transition-state theory on r2SCAN+rVV10 gives the reaction C8H11O3Si* + H2 → C8H12O3Si + H* at a full inhibitor layer of trimethoxy(phenyl)silane (bound by SiPh(OMe)3 + H* → SiC8H11O2* + CH4O; 1.8 per nm²) on amorphous Al2O3 with 7.2 OH/nm² (supercell area 1.11 nm², p_gas = 10 Pa) (remark: this method missed its lab check on layers' densities and losses; crowded by its periodic images; one patch of a glass that a learned potential made; other bonds change too; the slab has a lower form; with estimated vibrations) a log10 of the reverse rate constant in s⁻¹ (250 °C) of 10.0.

transition-state theory on ωB97M-V//r2SCAN+rVV10 predicts that the reaction MoCl5 → MoCl4* + Cl* on hydroxylated hexagonal La2O3(0001) (10.0 OH/nm²) (supercell area 1.20 nm², p_gas = 10 Pa) (remark: r2SCAN+rVV10 missed its lab check on sticking probabilities; a higher saddle may lie on the way; a lower path may exist; other bonds change too; the slab has a lower form; the surface has many forms, and lower ones may exist) has a log10 of the reverse rate constant in s⁻¹ (250 °C) of 9.0.

transition-state theory on HSE06-D3(BJ)//r2SCAN+rVV10 predicts that the reaction Hf(NO3)4 → Hf(NO3)3* + NO3* on wurtzite CoO(0001) with 5.7 bridging OH per nm² (a model of cobalt's native oxide) (1.40 nm² cell, gas at 10 Pa) (remark: r2SCAN+rVV10 missed its lab check on sticking probabilities; a lower path may exist) has a log10 of the reverse rate constant in s⁻¹ (250 °C) of -1.5.

transition-state theory on optB88-vdW//r2SCAN+rVV10 predicts that the reaction Mn(iPr-amd)2 → C16H33MnN4* + H* (by C-H scission; Mn(iPr-amd)2 = bis(N,N'-diisopropylacetamidinato)manganese) on bare Cu(111) (1.48 nm² cell, gas at 10 Pa) (remark: r2SCAN+rVV10 missed its lab check on sticking probabilities; crowded by its periodic images; with estimated vibrations) has a log10 of the reverse rate constant in s⁻¹ (250 °C) of 7.2 and a log10 of the reaction probability per collision (250 °C) of 0.0.

transition-state theory on r2SCAN+rVV10 predicts that the reaction C3H9Si* → CH3* + C2H6Si* at a full inhibitor layer of (diethylamino)trimethylsilane (bound by SiMe3(NEt2) → C4H10N* + SiC3H9*; 1.3 per nm²) on clean (110) surface of molybdenum (supercell area of 1.54 nm²) (remark: this method missed its lab check on layers' densities and losses; the products may lie far above their lowest places; with estimated vibrations) has a log10 of the reverse rate constant in s⁻¹ (250 °C) of 8.9.

transition-state theory on HSE06-D3(BJ)//r2SCAN+rVV10 predicts that the reaction RuH(dmpd)* + H2 → RuH2* + Hdmpd on Si(100)-(2×1), with one H on each dimer atom, carrying the product of Si-H* + Ru(dmpd)2 → Si-Ru(dmpd)* + Hdmpd (with further changes of bonds) (1.18 nm² cell, gas at 10 Pa) (remark: not checked against measurements; a higher saddle may lie on the way; other bonds change too; the precursor's own reaction is doubtful) has a log10 of the reverse rate constant in s⁻¹ (250 °C) of 5.3.

transition-state theory on rev-vdW-DF2//r2SCAN+rVV10 gives the reaction O-H* + MoF6 → O-MoF5* + HF (with that O pulled off the surface in the product's settled form) on amorphous InGaZnO4 with 6.9 OH/nm² (supercell area 1.16 nm², p_gas = 10 Pa) (remark: this method missed its lab check on sticking probabilities; a lower, reacted state exists; one patch of a glass that a learned potential made; other bonds change too; the slab has a lower form; with estimated vibrations) a log10 of the reverse rate constant in s⁻¹ (250 °C) of 7.5 and a log10 of the reaction probability per collision (250 °C) of 0.0.

transition-state theory on optB88-vdW//r2SCAN+rVV10 gives the reaction Mo(PhEt)(PhEt·H)* + H2 → MoH(PhEt)(PhEt·H)* + H* (with that H on an atom that held the fragment) on β-Si3N4(0001) with 6.0 OH and 6.0 NH per nm², carrying the product of O-H* + Mo(PhEt)2 → O-Mo(PhEt)(PhEt·H)* (supercell area 1.50 nm², p_gas = 10 Pa) (remark: not checked against measurements; a lower path may exist; a product has no bond to the surface, and might desorb; other bonds change too; the reference surface relaxed to a lower form; the slab has a lower form; the surface rearranged as it relaxed) a log10 of the reverse rate constant in s⁻¹ (250 °C) of 1.9.

transition-state theory on r2SCAN+rVV10 predicts that the reaction HfCl4 → HfCl3* + Cl* at a full inhibitor layer of (dimethylamino)trimethylsilane (bound by SiMe3(NMe2) → SiC5H14N* + H*; 2.7 per nm²), less one molecule per cell, on CoSi2(111) terminating in a Si-Co-Si sandwich layer, without adsorbates (supercell area 1.10 nm², p_gas = 10 Pa) (remark: not checked against measurements; from a constrained structure, not a true saddle; the top may be a constrained point on the way into the layer; with estimated vibrations) has a log10 of the reverse rate constant in s⁻¹ (250 °C) of 6.6 and a log10 of the forward rate per site in s⁻¹, ignoring the reverse reaction (250 °C) of 3.5.

transition-state theory on r2SCAN+rVV10 gives the reaction Hf(NMe2)4 → C8H23HfN4* + H* (by C-H scission; Hf(NMe2)4 = tetrakis(dimethylamido)hafnium) at a full inhibitor layer of 3-hexyne (bound by hexyne → C6H9* + H*; 2.6 per nm²), less one molecule per cell, on clean (001) surface of C54-type TiSi2 (supercell area 1.57 nm², p_gas = 10 Pa) (remark: not checked against measurements; from a constrained structure, not a true saddle; the slab has a lower form; with estimated vibrations) a log10 of the reverse rate constant in s⁻¹ (250 °C) of 2.9 and a log10 of the reaction probability per collision (250 °C) of -4.9.

transition-state theory on r2SCAN+rVV10 gives the reaction [C4H7O2]* + MoO2Cl2 → Cl* + [C4H7O2]MoO2Cl* at a full inhibitor layer of butanoic acid (bound by nPrCOOH → C4H7O2* + ½ H2; 5.6 per nm²) on clean TiN(100) (supercell area 1.78 nm², p_gas = 10 Pa) (remark: not checked against measurements; from a constrained structure, not a true saddle; in the adsorbed product the ligand only bridges to the surface; the constraint may raise the top; with estimated vibrations) a log10 of the reverse rate constant in s⁻¹ (400 °C) of 7.9.

transition-state theory on rev-vdW-DF2//r2SCAN+rVV10 gives the reaction C2H5O* + H2 → EtOH + H* at a full inhibitor layer of ethanol (bound by EtOH → C2H5O* + ½ H2; 5.4 per nm²) on clean (0001) surface of cobalt (supercell area 1.47 nm², p_gas = 10 Pa) (remark: r2SCAN+rVV10 missed its lab check on layers' densities and losses) a log10 of the reverse rate constant in s⁻¹ (250 °C) of 5.6 and a log10 of the reaction probability per collision (250 °C) of -7.6.

transition-state theory on r2SCAN+rVV10 predicts that the reaction C5H14NSi* → CH2* + C4H12NSi* at a full inhibitor layer of (dimethylamino)trimethylsilane (bound by SiMe3(NMe2) → SiC5H14N* + ½ H2; 1.9 per nm²) on bare Ru(0001) (1.57 nm² cell) (remark: this method missed its lab check on layers' densities and losses; a lower path may exist; the products may lie far above their lowest places; with estimated vibrations) has a log10 of the reverse rate constant in s⁻¹ (250 °C) of 8.2.

transition-state theory on rev-vdW-DF2//r2SCAN+rVV10 predicts that the reaction MoO2Cl2 → MoO2Cl* + Cl* at a full inhibitor layer of (dimethylamino)trimethylsilane (bound by SiMe3(NMe2) + H* → SiC3H9* + C2H7N; 2.8 per nm²) on hydroxylated wurtzite ZnO(0001), with 5.6 bridging OH per nm² (1.44 nm² cell, gas at 10 Pa) (remark: not checked against measurements; a product has no bond to the surface, and might desorb; a surface atom is drawn up, over an unknown barrier; from a constrained structure, not a true saddle; the polar slab has an unscreened field; the top may be a constrained point on the way into the layer; with estimated vibrations) has a log10 of the reverse rate constant in s⁻¹ (400 °C) of 4.2.

transition-state theory on r2SCAN+rVV10 predicts that the reaction Hf(MeCp)2Me(OMe) → Hf(MeCp)2(OMe)* + Me* (Hf(MeCp)2Me(OMe) = methoxo(methyl)bis(methylcyclopentadienyl)hafnium) at a full inhibitor layer of aniline (bound by aniline → C6H6N* + ½ H2; 2.7 per nm²), less one molecule per cell, on clean (110) surface of tungsten (supercell area 1.48 nm², p_gas = 10 Pa) (remark: not checked against measurements; a lower path may exist; a product has no bond to the surface, and might desorb; an unconfirmed saddle; with estimated vibrations) has a log10 of the reverse rate constant in s⁻¹ (250 °C) of 5.6.

transition-state theory on rev-vdW-DF2//r2SCAN+rVV10 predicts that the reaction Ru(EtCp)* + H2 → RuH(EtCp)* + H* (with that H on an atom that held the fragment) on amorphous WO3 with 4.1 OH per nm² (a model of tungsten's native oxide), carrying the product of O-H* + Ru(EtCp)(NC4H4) → O-Ru(EtCp)* + pyrrole (supercell area 1.46 nm², p_gas = 10 Pa) (remark: not checked against measurements; one patch of a glass that a learned potential made; the reference surface relaxed to a lower form) has a log10 of the reverse rate constant in s⁻¹ (250 °C) of 9.9.

transition-state theory on r2SCAN+rVV10 gives the reaction Ru(EtCp)(NC4H4) → Ru(EtCp)* + NC4H4* (Ru(EtCp)(NC4H4) = (ethylcyclopentadienyl)(pyrrolyl)ruthenium) on bare cubic TaN(100), distorted (1.54 nm² cell, gas at 10 Pa) (remark: this method missed its lab check on sticking probabilities; a higher saddle may lie on the way; a structure isn't fully relaxed; the ideal slab's distortion is peculiar to this cell) a log10 of the reverse rate constant in s⁻¹ (250 °C) of 6.4.

transition-state theory on optB88-vdW//r2SCAN+rVV10 gives the reaction MoO2Cl2 → MoO2Cl* + Cl* on clean NiSi(010) facet (space group No. 62 in the Pnma setting, shortest lattice vector b) (supercell area 1.13 nm², p_gas = 10 Pa) (remark: r2SCAN+rVV10 missed its lab check on sticking probabilities; a higher saddle may lie on the way; its electronic state is in doubt; the path was followed in a higher electronic state; the saddle may be that of another motion; the slab has a lower form) a log10 of the reverse rate constant in s⁻¹ (250 °C) of -1.0.

transition-state theory on optB88-vdW//r2SCAN+rVV10 gives the reaction Ru(acac)2(CO)2 → C12H13O6Ru* + H* (by C-H scission; Ru(acac)2(CO)2 = bis(acetylacetonato)dicarbonylruthenium) on clean (111) surface of platinum (supercell area 1.67 nm², p_gas = 10 Pa) (remark: r2SCAN+rVV10 missed its lab check on sticking probabilities) a log10 of the reverse rate constant in s⁻¹ (250 °C) of 3.4.

transition-state theory on optB88-vdW//r2SCAN+rVV10 predicts that the reaction Ru(EtCp)2 → C14H17Ru* + H* (by C-H scission; Ru(EtCp)2 = bis(ethylcyclopentadienyl)ruthenium) at a full inhibitor layer of (dimethylamino)trimethylsilane (bound by SiMe3(NMe2) → SiC5H14N* + ½ H2; 2.0 per nm²), less one molecule per cell, on bare Rh(111) (0.99 nm² cell, gas at 10 Pa) (remark: not checked against measurements; its electronic state is in doubt; r2SCAN+rVV10's magnetism here may be an artefact; with estimated vibrations) has a log10 of the reverse rate constant in s⁻¹ (250 °C) of 6.1 and a log10 of the reaction probability per collision (250 °C) of -1.0.

transition-state theory on optB88-vdW//r2SCAN+rVV10 gives the reaction O-H* + MoF6 → O-MoF5* + HF on hydroxylated rutile SnO2 (110) slab with 4.7 terminal OH/nm² and 4.7 bridging OH/nm² (supercell area 1.29 nm², p_gas = 10 Pa) (remark: r2SCAN+rVV10 missed its lab check on sticking probabilities; a lower path may exist; a proton moves first, over the path's highest saddle; other bonds change too; sensitive to the slab's thickness) a log10 of the reverse rate constant in s⁻¹ (250 °C) of 10.0 and a log10 of the reaction probability per collision (250 °C) of -2.4.

transition-state theory on r2SCAN+rVV10 predicts that the reaction MoO2Cl2 → MoO2Cl* + Cl* at a full inhibitor layer of butanethiol (bound by BuSH → C4H9S* + ½ H2; 6.5 per nm²) on clean NiAl(110) (supercell area 0.92 nm², p_gas = 10 Pa) (remark: not checked against measurements; a product has no bond to the surface, and might desorb; an inhibitor lifts off the surface, over an unknown barrier; from a constrained structure, not a true saddle; includes a rearrangement of the surface; the inhibitors move aside, over an unknown barrier; the top may be a constrained point on the way into the layer; with estimated vibrations) has a log10 of the reverse rate constant in s⁻¹ (400 °C) of 3.4.

transition-state theory on rev-vdW-DF2//r2SCAN+rVV10 gives the reaction [C2H3O2]* + HfCl4 → Cl* + [C2H3O2]HfCl3* at a full inhibitor layer of acetic acid (bound by AcOH + OH* → C2H3O2* + H2O; 4.5 per nm²), less one molecule per cell, on hydroxylated monoclinic ZrO2(-111), with 4.5 bridging OH per nm² (1.33 nm² cell, gas at 10 Pa) (remark: not checked against measurements; a higher saddle may lie on the way; an unconfirmed saddle; in the adsorbed product the ligand only bridges to the surface; with estimated vibrations) a log10 of the reverse rate constant in s⁻¹ (250 °C) of 7.7.

transition-state theory on rev-vdW-DF2//r2SCAN+rVV10 gives the reaction O-H* + MoCl5 → O-MoCl4* + HCl at a full inhibitor layer of bis(dimethylamino)dimethylsilane (bound by SiMe2(NMe2)2 + H* → SiC4H12N* + C2H7N; 2.0 per nm²) on a-MoO3 with 4.1 OH/nm² (Mo native oxide model) (supercell area 1.46 nm², p_gas = 10 Pa) (remark: not checked against measurements; from a constrained structure, not a true saddle; its electronic state is in doubt; one patch of a glass that a learned potential made; with estimated vibrations) a log10 of the reverse rate constant in s⁻¹ (400 °C) of 9.4 and a log10 of the reaction probability per collision (400 °C) of -4.6.